We ran DFT (PBEsol) on CuCsAs (C2/m) (biaxially strained by -1% in the (100) plane) (remark: doubtful: the k-mesh, or the interpolation on it, may be too coarse) and found that its energy relative to the unstrained cell is 1.276 meV/atom and its mean in-plane stress, positive in tension is -0.586 GPa.